| crystal | case | theory | remark | highest harmonic wavenumber of H [cm-1] | Bader charge of H [e] |
|---|---|---|---|---|---|
| V_O + 1H defect complex in low-density a-InGaZnO4, ρ = 4.75 g cm⁻³ | Ga–H configuration (1.57 Å), 2.56 Å between H and the closest O, charge state q = -1 | r2SCAN | a learned potential made the glass; this method's wavenumbers just missed their lab check | 1891 | -0.44 |
| interstitial H in amorphous In-Sn-Zn oxide (In:Sn:Zn = 4:1:1) | charge -1, with H bonded to Zn at 1.66 Å, In at 1.85 Å, and 2.51 Å from the nearest O | r2SCAN | a learned potential made the glass; this method's wavenumbers just missed their lab check | 1803 | -0.44 |
| interstitial H in amorphous In2O3 (in cells of 150 atoms) | charge -1, with H bonded to In at 1.83 Å, In at 1.84 Å, and 2.29 Å from the nearest O | r2SCAN | a learned potential made the glass; this method's wavenumbers just missed their lab check | 1798 | -0.45 |
| hydrogen interstitial defect in a-In-Ge-O, In/Ge = 5/1 | defect charge -1, H bridging two In at 1.89 and 1.92 Å, H to nearest O 2.50 Å | r2SCAN | a learned potential made the glass; this method's wavenumbers just missed their lab check | 1609 | -0.49 |